DFT results

compound, symmetry, method, g(EF) [per eV per atom]
Au5 Mg1 Te1, P4/mmm, DFT (r2SCAN), 0.38
La2Ir7Al12, P-6, DFT (r2SCAN), 0.20
In1 Ir4 Sn1 Zn2, P4/mmm, DFT (r2SCAN), 0.16
In4 Mg7, P-6m2, DFT (r2SCAN), 0.26
CaLaY2Se4, P2/m, r2SCAN+rVV10, 0.43
ordered Mg₂.₅Zn₀.₅RhIn, P4/mbm, DFT (r2SCAN), 0.41
Al1 Ni1 Zr2, P-1, DFT (r2SCAN), 0.72
In7 Mg3 Ni2, Cmmm, DFT (r2SCAN), 0.41
Hf4 N3 S1, P6₃/mmc, DFT (r2SCAN), 0.35
Nb1 Sb2 Sn2 Ti1, P4mm, DFT (r2SCAN), 0.34
ordered Ag₃In₀.₈Al₀.₂, P4/mmm, DFT (r2SCAN), 0.26
TiNi, Pnma, DFT (r2SCAN), 0.55
P1 Pd3 Sb1, P2₁/c, DFT (r2SCAN), 0.31
Ag3 Cr2 Mn1 Se6, C2/m, DFT (r2SCAN), 0.26
Ba2 In2 Sn5, P4/mmm, DFT (r2SCAN), 0.50
Sr3Ag4Zn2, C2/m, DFT (r2SCAN), 0.51
Hf4 Rh3 Zn1, I4/mmm, DFT (r2SCAN), 0.57
Mg2 Mn1 Pd8, C2/m, DFT (r2SCAN), 0.45
TaPd5Al, P4/mmm, DFT (r2SCAN), 0.32
Co5Pt7, Cm, DFT (r2SCAN), 0.61
Ge1 Pd4 Y1, Pmma, DFT (r2SCAN), 0.29
La4 P1 S2 Te1, P2/m, r2SCAN+rVV10, 0.44
TaPd2Pt4, C2/m, DFT (r2SCAN), 0.71
Cd1 Pt2 Si1, Pmmn, DFT (r2SCAN), 0.27